| Formula | Case | Theory | Remark | Result |
|---|---|---|---|---|
| glassy Y2O3 | one H2 molecule, at one cell's bottleneck, in a ring of 3 Y and 3 O atoms, centred 1.68 Å from the nearest atom of the undisturbed glass, closest contact H to O 1.62 Å | r2SCAN+rVV10 | a learned potential made the glass; bonds of the glass change; for the intact gas, which may also react with the glass; counted from a lower form of the glass; a lower path may be missing | length of the hop over the barrier 4.2 Å; largest net move of an atom of the glass in the hop over the barrier 0.2 Å; barrier of that single hop from its shallower side (at coarser settings) 1.07 eV; barrier of that single hop from its deeper side (at coarser settings) 1.60 eV |
| amorphous In-Ga oxide (In:Ga = 2:1) | O atom (bonded to 3 In and 1 Ga; 2.55 Å from the defect) at an O vacancy holding one H (charge -1; as H on metal; the missing O was bonded to 2 In and 1 Ga; nearest metals Ga at 1.9 Å, In at 2.2 Å, In at 2.3 Å, In at 3.0 Å and In at 3.6 Å) | r²SCAN | not checked against measurements; a learned potential made the glass; it may ionize in a larger cell; metals trap two of the electrons, and in HSE06 such forms are almost never as stable as charge +1; includes a lasting rearrangement of the glass; without the cell's charged background, about 0.2 eV higher per unit of positive charge; with the core hole its sign may differ | initial-state O 1s binding-energy shift (relative to its element's mean in the defect-free film) 0.47 eV; initial-state O 1s binding-energy shift (relative to the same atom without the defect) 0.47 eV |